First-principles data

Crystal, Symmetry, Method, Result
HfN4Sc3, #65, r2SCAN meta-GGA, ΔE_f -2.2 eV/atom
Ga5Ru2Sr, #71, DFT (PBEsol), "average DOS within approximately ±0.2 eV of the Fermi level 0.493 states/eV per atom; shear modulus (VRH average) 32.02 GPa; aggregate Young's modulus Y (VRH) 84.55 GPa; Poisson's ratio (Voigt–Reuss–Hill average) 0.320; aggregate compressional wave velocity V_P 4.075 km s⁻¹; speed of sound (shear waves, polycrystal) 2.095 km s⁻¹"
AsAuSr, #187, TM, mean atomic volume 24 Å³ per atom
BAl3As2P2, Pm, DFT (PBEsol), conduction-band effective mass 0.36 m_0